Cs3H2F (space group I4/mmm), (110) surface, 12.2 Å film; HSE06; theoretical electronic band gap 3.08 eV